[r2SCAN+rVV10] Al2CaS2Se2 (Cccm), (011)-oriented surface: surface energy γ = 0.3 J/m^2
[r2SCAN+rVV10] Na2ICl (R-3m), (21-34) surface: surface energy γ = 0.3 J/m^2
[r2SCAN] Au5Co4 (I4/mmm), (211)-oriented surface: surface energy γ = 1.2 J/m^2
[PBEsol] chalcopyrite BCuSe2 (I-42d), (102)-oriented surface: surface energy γ = 0.4 J/m^2
[r2SCAN] TiW3 (Fm-3m), (331)-oriented surface: surface energy γ = 3.2 J/m^2
[r2SCAN] C3GaTa4 (P63/mmc), (20-23)-oriented surface: surface energy γ = 2.5 J/m^2
[r2SCAN+rVV10] BiBr48Sb15 (Cm), (010)-oriented surface: surface energy γ = 0.2 J/m^2
[r2SCAN] NiSc (Pm-3m), (211)-oriented surface, spin-unpolarized: surface energy γ = 1.6 J/m^2
[r2SCAN] Bi6LuO36Y17 (P1), (210)-oriented surface (remark: may be polar): surface energy γ = 1.1 J/m^2
[r2SCAN] Lu2CdO4 (Fd-3m), (111) surface: surface energy γ = 1.5 J/m^2
[r2SCAN+rVV10] β-O3TeTl2, (10-3)-oriented surface: surface energy γ = 0.3 J/m^2
[r2SCAN] BO2Tl (P41), (210)-oriented surface (remark: perhaps lowered by a distortion): surface energy γ = 0.3 J/m^2
[r2SCAN] Ga8IrLu2 (P4/mmm), (101)-oriented surface: surface energy γ = 1.2 J/m^2
[r2SCAN] Mo2Ni3Si (P63/mmc), (20-21) surface: surface energy γ = 2.9 J/m^2
[r2SCAN] Co3FeNi3 (P63/m), (0001)-oriented surface: surface energy γ = 2.3 J/m^2
[r2SCAN+rVV10] Si2ThW (Pnma), (210)-oriented surface: surface energy γ = 1.8 J/m^2
[PBEsol] B2Ti3 (P4/mbm), (310)-oriented surface: surface energy γ = 2.9 J/m^2
[r2SCAN+rVV10] AgSn2Se3 (C2/m), (131) surface: surface energy γ = 0.5 J/m^2
[r2SCAN] GaPtZr4 (P4/mcc), (310)-oriented surface: surface energy γ = 1.9 J/m^2
[r2SCAN] calciotantite (CaO11Ta4), (11-20)-oriented surface: surface energy γ = 1.1 J/m^2
[r2SCAN] Na2CuTaSe4 (P-42m), (110) surface: surface energy γ = 0.2 J/m^2
[r2SCAN+rVV10] Br2Cl4K2Te (P21/c), (010)-oriented surface: surface energy γ = 0.2 J/m^2
[r2SCAN] ErCu4Be (P-6m2), (11-21) surface: surface energy γ = 1.6 J/m^2
[r2SCAN] GeIn2Te (I-42d), (102)-oriented surface: surface energy γ = 0.5 J/m^2
[r2SCAN] F5OSn2 (C2/m), (20-1)-oriented surface: surface energy γ = 0.5 J/m^2
[r2SCAN] AlCo4Mn3 (I4/mmm), (112)-oriented surface: surface energy γ = 2.3 J/m^2
[r2SCAN] AlGaNiO4 (Imma), (001)-oriented surface (remark: may be polar): surface energy γ = 2.0 J/m^2
[r2SCAN] B4Cs2O9Si (C2), (100)-oriented surface: surface energy γ = 0.7 J/m^2
[r2SCAN] ordered Mg0.75Zn0.25S (Pmn21), (010)-oriented surface: surface energy γ = 0.6 J/m^2
[r2SCAN] cubic perovskite BaNbO3, (210)-oriented surface: surface energy γ = 1.5 J/m^2
[r2SCAN] CaO12Sr3Ti4 (C2), (31-1)-oriented surface: surface energy γ = 1.2 J/m^2
[r2SCAN+rVV10] Tl6SnBr8 (R-3), (21-31) surface: surface energy γ = 0.2 J/m^2